Formula  Case  Theory  Remark  gas-phase electronic contribution to the activation free energy at 25 °C [kJ mol⁻¹]  Solvation contribution to the Gibbs free energy of activation (implicit solvent, 25 °C) [kJ mol⁻¹]  Zero-point energy contribution to the Gibbs free energy of activation at 25 °C [kJ mol⁻¹]  Thermal correction to ΔH‡ at 25 °C (ZPE not included) [kJ mol⁻¹]  Entropic contribution (−TΔS‡) to the Gibbs free energy of activation at 25 °C [kJ mol⁻¹]
Si(OSiH$_3$)(OH)$_2$–CH$_3$ + H$_3$O⁺(aq) (Si–C acid hydrolysis, low-k OSG cluster model)  3 further explicit waters, etchant at 1 mol/L, dissociative path  ωB97M-V/SMD//B3LYP-D4  this method missed its lab check; probably too high, as the hydronium must stay beside the bond  70.7  47.5  2.1  -4.2  61.3
attack by the O atom of aqueous NH$_2$OH on SiO$_2$ (modeled by the Si(OSiH$_3$)$_3$-OH cluster) with rupture of the Si–O bond  3 further explicit waters, etchant at 1 mol/L, associative path  ωB97M-V/SMD//B3LYP-D4  this method missed its lab check  -4.9  10.9  10.0  -2.7  63.7
HF-assisted hydrolysis of the Si–N bond in the silicon nitride cluster model SiF$_3$-NHSiH$_3$ in aqueous solution  3 further explicit waters, etchant at 1 mol/L, associative path  ωB97M-V/SMD//B3LYP-D4  this method missed its lab check; another path, with a much lower barrier, may be taken instead; rough, as its top isn't a saddle; ωB97M-V's Si-N barriers are far below those from measured etch rates  -32.9  6.6  5.9  3.1  47.7
reaction of HCl with GaCl$_2$(H$_2$O)–PH$_2$ (model compound for GaP) that cleaves the Ga–P linkage in aqueous solution  3 further explicit waters, etchant at 1 mol/L, its parts already together, a path on which the metal first binds the new group  ωB97M-V/SMD//B3LYP-D4  this method missed its lab check; the metal has fewer neighbors than in many solids, so may react far more easily than its film; the metal may hold too few waters; ωB97M-V's barriers on metals are below measured ones  -87.6  82.2  -6.0  1.7  48.7
aqueous cleavage of the Si-H bond of Si(OSiH3)3-H (a cluster model of silicon's native oxide) by water (helped by H3PO4)  3 further explicit waters, etchant at 1 mol/L, associative path  ωB97M-V/SMD//B3LYP-D4  this method missed its lab check  22.9  34.4  -6.5  -2.8  65.5
cleavage of the Si–O bond by aqueous OH⁻ in the Si(OH)$_2$F-OSi(OH)$_3$ cluster model of SiO$_2$  3 further explicit waters, etchant at 1 mol/L, associative path  ωB97M-V/SMD//B3LYP-D4  this method missed its lab check  17.6  21.9  -1.0  -2.0  4.7
the aqueous oxidation of the Si-Si bond of Si(SiH3)(OH)F-SiH3 (a cluster model of silicon) by HO2⁻  3 further explicit waters, etchant at 1 mol/L, multistep oxidation  ωB97M-V/SMD//B3LYP-D4  this method missed its lab check  34.7  9.3  -9.9  -4.9  12.1
cleavage of the Si–O bond by aqueous HF$_2$⁻ in the Si(OSiH$_3$)(OH)F-OSiH$_3$ cluster model of SiO$_2$  3 further explicit waters, etchant at 1 mol/L, associative path  ωB97M-V/SMD//B3LYP-D4  this method missed its lab check  -85.2  55.7  14.1  -2.0  59.5
the aqueous cleavage of the Si-C bond of Si(OH)2F-CH2SiH3 (a cluster model of SiC or SiCO) by acid hydrolysis with H3O⁺  3 further explicit waters, etchant at 1 mol/L, direct path with no adduct  ωB97M-V/SMD//B3LYP-D4  this method missed its lab check; probably too high, as the hydronium must stay beside the bond  79.6  31.4  2.9  -3.9  62.3
GeH(GeH$_3$)$_2$-GeH$_3$ + CH3COOOH reaction (aqueous Ge-Ge oxidation, cluster model of Ge)  3 further explicit waters, etchant at 1 mol/L, one-step oxidation  ωB97M-V/SMD//B3LYP-D4  this method missed its lab check; B3LYP-D4 and ωB97M-V disagree, so the saddle may be misplaced; probably too high, as this functional overestimates saddles with a long O-O bond; ωB97M-V's barriers for Ge and SiGe are far above those from measured etch rates  109.2  -11.2  -1.7  4.0  48.3
aqueous cleavage of the P-O bond of PO(OH)2-OPO(OH)2 (a cluster model of phosphosilicate glass) by HF with H3O⁺  3 further explicit waters, etchant at 1 mol/L, its parts already together, associative path  ωB97M-V/SMD//B3LYP-D4  this method missed its lab check  79.6  1.5  -6.0  -1.6  3.7
H$_2$SO$_4$-assisted hydrolysis of the Si–N bond in the silicon nitride cluster model Si(NH$_2$)$_2$F-NHSiH$_3$ in aqueous solution  3 further explicit waters, etchant at 1 mol/L, its parts already together, associative path  ωB97M-V/SMD//B3LYP-D4  this method missed its lab check; probably overstates the barrier, as another protonated group would leave first; ωB97M-V's Si-N barriers are far below those from measured etch rates  222.9  -139.5  -5.3  -0.5  -1.2
the aqueous cleavage of the Si-O bond of Si(OH)3-OSiH3 (a cluster model of SiO2) by water (helped by acetic acid)  3 further explicit waters, etchant at 1 mol/L, associative path  ωB97M-V/SMD//B3LYP-D4  this method missed its lab check  12.1  -2.4  5.7  -7.2  70.1
Si–Si scission by HF$_2$⁻(aq) at SiF-Si in the Si(100) cluster model (dimer backbond, H-terminated Si9 cage)  3 further explicit waters, etchant at 1 mol/L, associative path  ωB97M-V/SMD//B3LYP-D4  this method missed its lab check; rough, as its top isn't a saddle; B3LYP-D4 and ωB97M-V disagree, so the saddle may be misplaced  -68.1  83.0  1.0  4.4  45.0
Si–O bond scission by water in the low-k SiOCH cluster model Si(CH$_3$)$_2$(OH)–OSiH$_3$ under aqueous conditions  3 further explicit waters, in pure water, associative path  ωB97M-V/SMD//B3LYP-D4  this method missed its lab check  59.4  10.1  10.6  -4.2  53.4
aqueous cleavage of the Ti-N bond of Ti(OOH)(OH)2-NHTi(OH)3 (a cluster model of titanium nitride in peroxide) by HO2⁻ (keeping its O-O bond)  3 further explicit waters, etchant at 1 mol/L, a path on which the metal first binds the new group  ωB97M-V/SMD//B3LYP-D4  this method missed its lab check; the metal has fewer neighbors than in many solids, so may react far more easily than its film; the metal may hold too few waters; ωB97M-V's barriers on metals are below measured ones; forms with a further bridge, which can be much lower, were left out  58.4  -39.3  -1.5  -7.7  19.0
the aqueous oxidation of the Si-Ge bond of Si(GeH3)(OH)2-GeH3 (a cluster model of SiGe) by ClO⁻  3 further explicit waters, etchant at 1 mol/L, multistep oxidation  ωB97M-V/SMD//B3LYP-D4  this method missed its lab check; ωB97M-V's barriers for Ge and SiGe are far above those from measured etch rates  -99.7  65.5  12.6  -3.0  64.7
aqueous TaO(OH)$_2$-OTaO(OH)$_2$ + H$_2$O$_2$ reaction (Ta–O cleaved, etchant O–O bond preserved, Ta$_2$O$_5$ cluster model)  3 further explicit waters, etchant at 1 mol/L, a path on which the metal first binds the new group  ωB97M-V/SMD//B3LYP-D4  this method missed its lab check; the metal has fewer neighbors than in many solids, so may react far more easily than its film; the metal may hold too few waters; ωB97M-V's barriers on metals are below measured ones; forms with a further bridge, which can be much lower, were left out  61.5  6.5  -4.9  -0.5  -0.6
aqueous-phase HF attack that cleaves the Zr–O bond of the Zr-silicate model cluster Zr(OH)$_3$-OSi(OH)$_3$  3 further explicit waters, etchant at 1 mol/L, a path on which the metal first binds the new group  ωB97M-V/SMD//B3LYP-D4  this method missed its lab check; the metal has fewer neighbors than in many solids, so may react far more easily than its film; the metal may hold too few waters; ωB97M-V's barriers on metals are below measured ones; forms with a further bridge, which can be much lower, were left out  73.9  -18.6  -2.1  -3.2  6.3
aqueous cleavage of the Si-As bond of SiH2(OH)-AsH2 (a cluster model of arsenic-doped silicon) by HF  3 further explicit waters, etchant at 1 mol/L, associative path  ωB97M-V/SMD//B3LYP-D4  this method missed its lab check  20.6  -9.3  -2.6  0.1  48.2
water attack on a Si(CH$_2$SiH$_3$)$_2$F-CH$_2$SiH$_3$ cluster representing SiC or SiCO with Si–C bond rupture in aqueous medium  3 further explicit waters, in pure water, associative path  ωB97M-V/SMD//B3LYP-D4  this method missed its lab check  156.1  -18.5  -3.2  -1.2  48.3
cleavage of the Si–O bond by aqueous HF$_2$⁻ in the Si(OH)$_3$-OSiH$_3$ cluster model of SiO$_2$  4 further explicit waters, etchant at 1 mol/L, associative path  ωB97M-V/SMD//B3LYP-D4  this method missed its lab check  -99.3  71.0  18.6  -6.8  67.8
the aqueous cleavage of the P-O bond of [P(O)(OH)2-OP(O)2(OH)]⁻ by water  3 further explicit waters, in pure water, direct path with no adduct  ωB97M-V/SMD//B3LYP-D4  this method missed its lab check  184.0  -59.2  -3.5  1.7  -4.7
the aqueous cleavage of the Ge-Si bond of Ge(OH)2F-SiH3 (a cluster model of SiGe) by water  3 further explicit waters, in pure water, associative path  ωB97M-V/SMD//B3LYP-D4  this method missed its lab check; ωB97M-V's barriers for Ge and SiGe are far above those from measured etch rates  161.2  -20.1  0.3  -3.1  48.7